First-principles data

Task: estimate the r2SCAN result for cubic MoNbV$_4$ (F-43m).
Answer: crystallographic density D$_x$ 7.433 g/cm^3, average nearest-neighbour interatomic distance 2.637 Å, lattice parameter along the a axis 7.053 Å and average nearest-neighbor distance at the 16-coordinate Mo site 2.957 Å

Q: What does MS2 give for LiIrTe2 (P-3m1)?
A: The cell volume per atom is 21.3 Å³ per atom.